rev-vdW-DF2//r2SCAN+rVV10 run on amorphous HfO2 with 6.7×10¹⁴ OH/cm², reaction [CH3S]* + HfCl4 → Cl* + [CH3S]HfCl3 at a full inhibitor layer of methanethiol (bound by MeSH + OH* → CH3S* + H2O; 3.3 per nm²), less one molecule per cell,, 1.19 nm² cell (remark: not checked against measurements; one patch of a glass that a learned potential made) finished: net reaction energy with reactants and products at infinite separation = 0.12 eV